Relaxed structures from a DFT study of C on As's site at the As core of the 90° Shockley partial in AlAs (F-43m)

They can include metastable forms and reference structures, such as a clean host or a free molecule. Learned potentials proposed many of the starting structures, and made any amorphous part.

The defect in the dipole's cell (Al288As287C, charge -1), relaxed in r2SCAN:
576
Lattice="19.6482 -19.728 0.0167 22.0094 19.728 -0.0284 0 0 16.0645" pbc="T T T"
Al 22.734 -16.021 0.012
As 15.681 -13.557 0.009
Al 18.01 -12.731 0.01
As 10.991 -10.268 0.022
As 17.984 -10.267 0.007
Al 20.31 -9.446 0.004
As 20.352 -6.984 0.006
Al 22.677 -6.158 -0.001
Al 29.552 -6.191 0.002
Al 8.612 -6.123 0.017
Al 15.723 -6.144 0.001
As 8.519 -3.666 0.018
Al 3.808 -2.863 0.009
Al 18.226 -2.868 0.003
As 18.589 -0.425 -0.004
Al 1.095 0.417 0.012
Al 7.931 0.407 0.038
As 35.472 2.83 0.007
As 21.2 2.875 -0.002
Al 23.532 3.708 -0.005
Al 37.796 3.707 -0.016
Al 16.689 3.761 0
As 30.654 6.103 0.035
As 16.753 6.203 0.007
As 23.638 6.169 0.001
Al 19.049 7.004 0.002
Al 25.97 6.98 0.007
Al 32.989 6.968 0.003
As 26.002 9.447 0.002
As 19.064 9.456 0.006
Al 14.445 10.227 0.023
Al 21.364 10.282 -0.003
Al 28.328 10.277 0.012
As 21.318 12.743 -0.01
As 28.3 12.744 -0.006
Al 16.702 13.487 -0.01
Al 23.626 13.565 -0.012
As 23.504 16.026 -0.026
As 3.433 -0.416 0.07
Al 30.635 3.613 0.089
As 14.416 12.67 0.065
Al 31.893 -3.058 0.197
Al 13.98 0.622 0.252
As 32.461 -0.639 0.731
Al 11.653 0.613 1.36
As 34.762 -0.621 1.746
As 12.266 -3.572 1.86
As 28.852 -0.489 1.937
Al 24.387 0.416 1.933
As 10.97 2.939 1.92
As 16.975 -16.844 2.011
Al 19.289 -16.015 2.017
As 19.175 -13.557 2.015
As 26.066 -13.523 1.991
Al 14.48 -12.76 2.019
Al 21.488 -12.735 2.014
As 14.48 -10.276 2.014
As 21.455 -10.276 2.012
As 28.335 -10.272 1.996
Al 30.648 -9.51 2.005
Al 9.831 -9.4 2.034
Al 16.819 -9.444 2.017
Al 23.764 -9.447 2.011
As 30.633 -7.079 2.01
As 16.865 -6.974 2.021
As 23.796 -6.991 2.009
As 9.844 -6.906 2.023
Al 19.207 -6.158 2.015
Al 26.11 -6.189 2
Al 12.197 -6.057 1.954
As 5.026 -3.67 2.026
As 19.358 -3.695 2.016
As 26.21 -3.728 1.999
Al 35.129 -3.054 2.008
Al 28.52 -2.953 1.971
Al 21.708 -2.865 1.995
Al 14.714 -2.81 1.99
As 22.034 -0.412 1.988
Al 17.554 0.411 2.035
Al 39.31 0.429 1.966
As 4.227 2.87 1.999
As 17.77 2.873 2.01
As 24.703 2.869 1.992
Al 34.194 3.582 2.018
Al 20.075 3.704 2.012
Al 27.074 3.657 1.997
Al 6.491 3.758 1.963
Al 13.232 3.812 1.968
As 27.148 6.133 2.007
As 34.151 6.082 2.002
As 20.179 6.165 2.012
As 13.287 6.251 1.997
Al 8.714 7.018 1.957
Al 15.599 6.995 2.013
Al 22.489 6.996 2.011
Al 29.491 6.953 2.047
As 15.603 9.438 2.027
As 29.518 9.442 2.02
As 22.521 9.46 2.008
Al 17.899 10.257 2.012
Al 24.84 10.284 2.01
As 17.857 12.712 2.01
As 24.808 12.751 2.001
Al 20.146 13.548 1.998
Al 27.129 13.592 2.004
As 20.015 16.007 1.976
Al 22.307 16.847 1.978
As 21.981 19.303 1.983
Al 32.925 -6.312 2.12
Al 7.355 -2.79 2.059
As 15.275 -0.412 2.067
Al 4.641 0.424 2.054
As 31.767 2.772 2.149
As 32.873 -3.877 2.25
As 7.022 -0.341 2.178
Al 31.081 0.395 2.468
As 11.796 -0.382 3.677
Al 11.206 -2.755 3.928
As 38.106 -0.425 3.917
Al 27.718 0.393 3.905
Al 35.725 0.411 3.882
As 20.442 -16.852 4.023
Al 22.745 -16.023 4.027
As 15.678 -13.566 4.022
As 22.631 -13.567 4.022
Al 18.007 -12.738 4.022
Al 24.93 -12.74 4.016
As 10.995 -10.275 4.035
As 17.984 -10.276 4.021
As 24.887 -10.289 4.017
Al 20.308 -9.453 4.02
Al 27.192 -9.491 4.01
Al 13.32 -9.398 4.014
As 27.187 -7.053 4.018
As 20.353 -6.993 4.019
As 13.344 -6.907 3.994
Al 29.501 -6.332 4.024
Al 22.673 -6.163 4.017
Al 15.707 -6.118 4.027
Al 8.685 -6.006 4.034
As 29.477 -3.912 4.016
As 36.266 -3.772 4.044
As 15.822 -3.651 4.037
As 22.808 -3.704 4.014
As 8.714 -3.489 4.038
Al 3.783 -2.874 4.023
Al 18.215 -2.853 4.026
Al 25.129 -2.885 4.01
As 3.438 -0.421 4.016
As 25.412 -0.428 3.98
Al 1.117 0.421 3.997
Al 14.092 0.404 4.039
Al 20.935 0.416 4.031
As 28.221 2.823 4.036
As 14.32 2.88 3.966
As 21.217 2.872 4.014
As 35.45 2.856 4.007
As 7.565 3.015 3.997
Al 16.622 3.693 4.007
Al 23.549 3.701 4.007
Al 37.792 3.699 3.985
Al 9.866 3.79 3.95
As 9.856 6.235 3.961
As 16.717 6.152 4.021
As 23.654 6.168 4.013
Al 12.152 7.027 4.008
Al 19.021 6.975 4.016
Al 25.987 6.983 4.017
Al 32.992 6.959 4.018
As 19.046 9.434 4.018
As 12.142 9.462 4.017
As 26.026 9.461 4.013
Al 14.458 10.21 4.047
Al 21.349 10.269 4.014
Al 28.356 10.315 4.02
As 21.307 12.73 4.007
As 28.361 12.804 4.007
Al 16.712 13.499 4.03
Al 23.614 13.556 4.004
As 23.483 16.015 3.99
Al 18.863 16.847 3.982
As 18.59 -0.409 4.082
Al 30.627 3.616 4.148
As 30.652 6.102 4.081
As 14.441 12.644 4.089
Al 31.694 -3.056 4.259
Al 8.045 0.615 4.272
As 31.193 -0.634 4.797
Al 10.368 0.609 5.384
As 28.89 -0.635 5.794
As 34.802 -0.484 5.927
Al 39.292 0.419 5.935
As 10.979 2.943 5.938
As 16.956 -16.853 6.024
Al 19.278 -16.025 6.03
As 19.167 -13.565 6.033
As 26.064 -13.523 6.038
Al 14.514 -12.722 6.031
Al 21.482 -12.743 6.032
As 21.447 -10.283 6.031
As 28.337 -10.271 6.022
As 14.496 -10.25 6.019
Al 23.756 -9.456 6.025
Al 30.644 -9.491 6.049
Al 9.831 -9.403 6.042
Al 16.832 -9.436 6.028
As 16.878 -6.973 6.023
As 23.782 -7.003 6.029
As 9.844 -6.909 6.038
Al 19.217 -6.158 6.028
Al 26.097 -6.218 6.036
Al 12.193 -6.058 6.022
As 26.172 -3.766 6.034
As 5.003 -3.701 6.022
As 19.369 -3.7 6.028
As 12.256 -3.569 6.022
Al 35.107 -2.951 6.04
Al 21.719 -2.871 6.038
Al 7.319 -2.807 6.029
As 22.055 -0.42 6.033
Al 24.377 0.426 6.016
As 4.218 2.876 6.025
As 17.746 2.869 6.019
As 24.689 2.877 6.026
Al 13.264 3.744 5.986
Al 20.064 3.693 6.016
Al 27.049 3.673 6.035
Al 6.491 3.757 6.031
As 27.141 6.145 6.035
As 13.281 6.199 6.012
As 20.172 6.157 6.022
As 34.198 6.159 6.026
Al 8.716 7.014 5.982
Al 15.588 6.977 6.032
Al 22.486 6.986 6.018
As 22.517 9.45 6.019
As 29.513 9.458 6.036
Al 17.899 10.241 6.029
Al 24.836 10.271 6.018
As 17.866 12.693 6.03
As 24.798 12.736 6.01
Al 20.148 13.553 6.015
Al 27.118 13.57 6.009
As 20.018 16.017 6
Al 22.311 16.854 6
As 21.997 19.315 5.973
As 30.633 -7.056 6.058
Al 32.935 -6.3 6.11
Al 28.485 -3.056 6.065
Al 14.674 -2.788 6.061
As 6.748 -0.408 6.104
Al 4.473 0.414 6.063
Al 17.384 0.42 6.073
Al 34.272 3.692 6.052
Al 29.479 6.975 6.066
As 15.6 9.423 6.055
As 32.891 -3.861 6.195
As 14.996 -0.341 6.185
As 31.943 2.826 6.174
Al 32.586 0.442 6.493
As 10.223 -0.402 7.683
Al 10.84 -2.781 7.936
Al 35.952 0.392 7.89
As 20.433 -16.853 8.041
Al 22.734 -16.021 8.044
As 15.682 -13.556 8.043
As 22.636 -13.559 8.04
Al 18.01 -12.731 8.044
Al 24.926 -12.694 8.033
As 17.984 -10.266 8.041
As 24.902 -10.247 8.034
Al 13.327 -9.425 8.032
Al 20.311 -9.446 8.041
Al 27.212 -9.44 8.03
As 13.371 -6.951 8.009
As 20.354 -6.983 8.041
As 27.237 -6.991 8.048
Al 22.679 -6.156 8.043
Al 8.612 -6.123 8.049
Al 15.724 -6.143 8.032
As 36.24 -3.793 8.045
As 8.518 -3.666 8.049
As 15.861 -3.686 8.027
Al 3.808 -2.863 8.041
Al 18.226 -2.868 8.033
As 18.589 -0.424 8.027
As 25.581 -0.428 7.967
As 38.257 -0.435 7.975
Al 1.095 0.417 8.045
Al 20.91 0.422 8.016
Al 27.98 0.35 7.972
As 28.256 2.812 8.026
As 35.473 2.83 8.043
As 7.631 2.884 8.012
As 21.2 2.876 8.028
As 14.403 3.023 8.017
Al 23.532 3.708 8.029
Al 37.797 3.708 8.018
Al 9.885 3.777 7.954
Al 16.689 3.761 8.032
As 9.853 6.221 7.987
As 16.753 6.203 8.04
As 23.638 6.169 8.032
Al 12.151 7.018 8.023
Al 19.049 7.004 8.033
Al 25.97 6.98 8.038
Al 32.989 6.969 8.037
As 26.002 9.447 8.032
As 19.064 9.456 8.038
Al 21.364 10.282 8.028
Al 28.328 10.277 8.043
As 21.319 12.743 8.023
As 28.3 12.744 8.026
Al 16.704 13.487 8.033
Al 23.627 13.566 8.02
As 23.505 16.026 8.007
Al 18.853 16.825 8.016
As 10.991 -10.267 8.055
Al 29.555 -6.199 8.074
As 22.848 -3.694 8.053
Al 25.196 -2.879 8.074
As 3.433 -0.415 8.104
Al 7.931 0.407 8.071
Al 30.638 3.617 8.14
As 30.654 6.106 8.072
As 12.133 9.464 8.051
Al 14.446 10.226 8.064
As 14.418 12.668 8.11
As 29.575 -3.741 8.163
Al 31.898 -3.046 8.273
Al 13.979 0.622 8.283
As 32.459 -0.624 8.777
Al 11.653 0.612 9.393
As 34.761 -0.62 9.78
As 12.264 -3.573 9.891
As 16.978 -16.843 10.045
As 19.178 -13.555 10.049
As 26.07 -13.515 10.025
Al 21.492 -12.732 10.048
As 14.478 -10.277 10.046
As 21.461 -10.274 10.046
As 28.339 -10.257 10.034
Al 16.817 -9.445 10.05
Al 23.77 -9.441 10.049
As 23.802 -6.989 10.047
Al 19.203 -6.158 10.048
Al 12.196 -6.057 9.985
Al 21.69 -2.863 10.039
Al 14.711 -2.811 10.018
As 28.877 -0.598 10.02
As 22.03 -0.41 10.021
Al 24.386 0.418 9.976
Al 39.313 0.431 10.002
As 4.23 2.875 10.032
As 10.971 2.938 9.954
As 17.77 2.872 10.04
As 24.7 2.872 10.027
Al 20.073 3.705 10.042
Al 27.069 3.666 10.04
Al 6.493 3.765 9.997
Al 13.234 3.808 10.004
As 27.145 6.14 10.042
As 34.15 6.081 10.035
As 13.292 6.244 10.04
As 20.179 6.165 10.042
Al 8.718 7.031 9.994
Al 15.601 6.995 10.048
Al 22.489 6.998 10.041
As 22.521 9.461 10.039
Al 17.902 10.255 10.047
Al 24.84 10.286 10.039
As 17.86 12.708 10.048
As 24.809 12.752 10.032
Al 20.148 13.547 10.033
Al 27.131 13.593 10.036
As 20.026 16.007 10.018
Al 22.314 16.849 10.014
As 21.983 19.305 10.018
Al 19.292 -16.013 10.05
Al 14.479 -12.76 10.052
Al 9.83 -9.399 10.067
Al 30.63 -9.44 10.075
As 16.862 -6.975 10.053
As 30.592 -6.999 10.125
As 9.844 -6.905 10.055
Al 32.902 -6.291 10.149
Al 26.113 -6.173 10.068
As 5.028 -3.67 10.057
As 19.345 -3.695 10.051
As 26.304 -3.726 10.083
Al 35.084 -3.054 10.075
Al 7.356 -2.789 10.091
As 15.274 -0.415 10.096
Al 4.642 0.427 10.087
Al 17.552 0.411 10.065
Al 34.19 3.58 10.054
Al 29.489 6.957 10.082
As 15.607 9.437 10.065
As 29.517 9.445 10.053
As 7.022 -0.34 10.211
As 31.768 2.762 10.19
As 32.818 -3.865 10.34
Al 28.697 -3.138 10.423
Al 31.064 0.382 10.531
As 11.797 -0.383 11.709
As 38.104 -0.423 11.95
Al 27.726 0.386 11.925
Al 35.721 0.412 11.913
Al 24.946 -12.711 12.048
As 24.922 -10.253 12.05
Al 13.318 -9.399 12.047
Al 27.23 -9.417 12.044
As 13.341 -6.908 12.026
Al 22.667 -6.163 12.048
As 22.8 -3.705 12.045
Al 25.129 -2.905 12.04
Al 11.206 -2.756 11.961
As 3.441 -0.419 12.049
As 25.413 -0.437 12.009
Al 1.121 0.426 12.03
As 14.324 2.873 11.998
As 21.213 2.875 12.046
As 35.452 2.857 12.039
As 7.567 3.018 12.03
Al 16.624 3.691 12.04
Al 23.544 3.706 12.038
Al 37.793 3.7 12.018
Al 9.868 3.794 11.983
As 9.858 6.239 11.993
As 23.652 6.172 12.044
Al 12.151 7.039 12.041
Al 19.024 6.974 12.049
Al 25.983 6.993 12.047
As 26.025 9.469 12.045
Al 21.352 10.268 12.047
As 21.311 12.729 12.04
As 28.361 12.807 12.039
Al 23.617 13.557 12.037
As 23.491 16.016 12.024
Al 18.86 16.85 12.014
As 20.449 -16.845 12.056
Al 22.752 -16.012 12.06
As 15.679 -13.566 12.055
As 22.645 -13.552 12.054
Al 18.007 -12.738 12.055
As 10.993 -10.276 12.067
As 17.983 -10.276 12.053
Al 20.308 -9.453 12.052
As 20.348 -6.993 12.051
As 27.277 -6.971 12.052
Al 15.703 -6.119 12.059
Al 8.685 -6.005 12.066
Al 29.5 -5.87 12.06
C 29.517 -3.884 12.076
As 36.266 -3.776 12.076
As 15.812 -3.652 12.069
As 8.715 -3.489 12.071
Al 3.788 -2.872 12.056
Al 18.2 -2.851 12.057
As 18.585 -0.408 12.113
Al 14.094 0.399 12.071
Al 20.928 0.42 12.061
As 28.218 2.822 12.066
As 30.65 6.102 12.113
As 16.721 6.15 12.053
Al 32.99 6.958 12.05
As 19.051 9.431 12.05
As 12.142 9.475 12.05
Al 14.456 10.225 12.078
Al 28.355 10.318 12.053
As 14.428 12.655 12.119
Al 16.701 13.496 12.062
Al 30.621 3.614 12.178
Al 31.347 -3.209 12.265
Al 8.046 0.618 12.304
As 31.161 -0.705 12.826
Al 10.368 0.609 13.415
Al 28.62 -3.199 13.7
As 28.861 -0.707 13.785
As 28.341 -10.258 14.049
Al 30.628 -9.422 14.047
As 30.598 -6.978 14.015
Al 26.096 -6.206 14.035
As 26.251 -3.767 14.02
Al 35.05 -2.954 14.033
As 34.793 -0.484 13.954
Al 24.368 0.429 14.03
Al 39.291 0.419 13.967
As 10.981 2.943 13.969
Al 13.266 3.739 14.014
Al 20.063 3.694 14.05
As 13.286 6.193 14.033
Al 8.72 7.026 14.011
As 24.799 12.737 14.044
Al 20.148 13.552 14.045
Al 27.119 13.571 14.042
As 20.024 16.016 14.025
Al 22.315 16.856 14.029
As 21.997 19.317 14.004
As 16.958 -16.852 14.056
Al 19.28 -16.024 14.062
As 19.169 -13.563 14.064
As 26.068 -13.514 14.069
Al 14.51 -12.725 14.063
Al 21.485 -12.74 14.063
As 14.493 -10.253 14.051
As 21.452 -10.282 14.061
Al 23.761 -9.452 14.052
Al 9.831 -9.403 14.074
Al 16.829 -9.438 14.06
As 16.873 -6.975 14.055
As 23.784 -7.002 14.056
As 9.843 -6.909 14.071
Al 32.912 -6.279 14.143
Al 19.211 -6.159 14.059
Al 12.193 -6.058 14.055
As 32.82 -3.845 14.148
As 5.005 -3.701 14.056
As 19.354 -3.701 14.055
As 12.254 -3.57 14.056
Al 21.697 -2.868 14.055
Al 7.32 -2.806 14.062
Al 14.672 -2.789 14.096
As 6.749 -0.407 14.136
As 22.046 -0.419 14.06
Al 4.475 0.417 14.095
Al 17.384 0.42 14.107
As 4.221 2.88 14.057
As 17.746 2.868 14.053
As 24.684 2.881 14.053
Al 27.04 3.689 14.05
Al 34.265 3.682 14.081
Al 6.493 3.764 14.062
As 20.173 6.157 14.056
As 27.137 6.157 14.062
As 34.194 6.152 14.057
Al 15.591 6.979 14.062
Al 22.486 6.987 14.052
Al 29.477 6.978 14.096
As 15.603 9.425 14.082
As 22.518 9.45 14.053
As 29.512 9.46 14.068
Al 17.902 10.24 14.059
Al 24.836 10.273 14.052
As 17.868 12.69 14.057
As 14.996 -0.342 14.219
As 31.939 2.804 14.195
Al 32.56 0.405 14.496
As 10.223 -0.401 15.714
Al 27.956 0.366 15.915
Al 35.945 0.392 15.915
As 13.371 -6.952 16.042
As 36.231 -3.793 16.028
As 29.572 -3.73 15.982
Al 25.186 -2.879 16.021
Al 10.841 -2.781 15.97
As 25.567 -0.426 15.984
As 38.251 -0.435 16.004
Al 20.91 0.421 16.048
As 28.25 2.822 16.028
As 7.631 2.883 16.043
As 14.404 3.023 16.048
Al 9.885 3.777 15.983
As 9.853 6.221 16.013
Al 12.152 7.017 16.033
As 12.134 9.462 16.029
Al 18.846 16.825 16.028
As 20.433 -16.853 16.073
As 22.635 -13.56 16.072
Al 24.926 -12.694 16.064
As 24.902 -10.247 16.065
Al 13.327 -9.426 16.064
Al 27.213 -9.44 16.057
As 27.237 -6.992 16.058
As 15.861 -3.687 16.062
As 22.841 -3.696 16.051
